First-principles data

With PBEsol on r2SCAN+rVV10 geometries, we obtain for perovskite-phase BaZrO3 with 1 magnesium and 2 niobium co-substituted for zirconium in every 8 formula units (most stable configuration found, fully relaxed, P4/m symmetry, pseudocubic a ≤ b ≤ c) (remark: this method missed its lab check; its symmetry isn't settled) an ε∞ along a of 5.00, an optical dielectric constant along the b axis of 5.00 and an optical permittivity ε∞ along c of 5.00.
With DFT (LDA), we obtain for La/Sc co-substituted Sr5Ti4O13 (Ruddlesden-Popper phase, 1 La replacing Sr and 1 Sc replacing Ti in 2 f.u.) (most stable ordering found, fully relaxed to zero stress, space group P1, a ≤ b in the undistorted Ruddlesden-Popper cell) (remark: the same calculation in PBEsol on the r2SCAN+rVV10 structure missed its lab check) an ε∞ along a of 5.66, an optical dielectric constant along the b axis of 5.66 and an optical permittivity ε∞ along c of 5.49.
Calculations on perovskite SrZrO3 with 1 Sc substituting for Zr and 1 H interstitial per 8 formula units (minimum-energy configuration among those sampled, fully optimized, P1 symmetry, a ≤ b ≤ c in pseudocubic notation) with PBEsol on r2SCAN+rVV10 geometries (remark: this method missed its lab check) yield an ε∞ along a of 4.62, an optical dielectric constant along the b axis of 4.62 and an optical permittivity ε∞ along c of 4.53.
With DFT-PBEsol, we obtain for Sc/Cl co-substituted anatase TiO2 with 1 Sc on the Ti sublattice and 1 Cl on the O sublattice per 16 f.u. (lowest-energy configuration found, zero stress, space group Pm, axes of the ideal anatase cell with a ≤ b) (remark: the same calculation in PBEsol on the r2SCAN+rVV10 structure missed its lab check) an ε∞ along a of 6.61, an optical dielectric constant along the b axis of 6.51 and an optical permittivity ε∞ along c of 6.14.
With PBEsol on r2SCAN+rVV10 geometries, we obtain for a perovskite (BaZrO3)_8 cell with 1 O missing and Al occupying 2 of the Zr positions (energetically lowest arrangement found, zero-stress geometry, Amm2, pseudocubic a ≤ b ≤ c (a shortest, c longest)) (remark: this method missed its lab check; its symmetry isn't settled) an ε∞ along a of 4.72, an optical dielectric constant along the b axis of 4.72 and an optical permittivity ε∞ along c of 4.74.
Calculations on BaTiO3 perovskite with 2 Ba→K and 2 Ti→Nb substitutions per 8 formula units (single SQS, zero stress, space group Cm, pseudocubic a ≤ b ≤ c) with PBEsol on r2SCAN+rVV10 geometries (remark: this method missed its lab check) yield an ε∞ along a of 5.96, an optical dielectric constant along the b axis of 5.96 and an optical permittivity ε∞ along c of 5.58.